Simulation summary

r2SCAN+rVV10 gives C12H14N2 [P21] an energy above hull of 142 meV/atom, a cohesive energy of 4.87 eV/atom and a density of 1.26 g/cm³.